Computed values

crystal; space group; functional; wavenumber of the lowest-lying optical phonon at the Brillouin zone centre (negative if imaginary) [1/cm]
tetragonal Li2InCl5; I4/m, No. 87; SevenNet-l3i5 (machine-learned potential); -88.50
Cs2SiF6; Fm-3m; CHGNet 0.3.0 (machine-learned potential); 62.78